Simulation summary

When Ti8CN7(100) (Fm-3m) (sites: 1) is calculated with RPA, on RPBE's structures, the RPA adsorption energy of H is 0.37 eV, the RPA adsorption energy of N is 0.17 eV and the adsorption energy difference (H minus N) in the random phase approximation is 0.20 eV.
We ran RPA, on RPBE's structures on TiZnGa2(111) (P4/mmm) (sites: 1) and found that its RPA adsorption energy of H is -0.21 eV, its RPA adsorption energy of S is -1.88 eV and its adsorption energy difference (H minus S) in the random phase approximation is 1.66 eV.
When the (001) facet of Nb5Si3 (pentaniobium trisilicide) (I4/mcm) (sites: 1) is calculated with RPA, on RPBE's structures, the RPA adsorption energy of H is -0.92 eV.
When Zr5N6(021) (C2/m) (sites: 1) is calculated with RPA, on RPBE's structures, the RPA adsorption energy of H is -0.43 eV.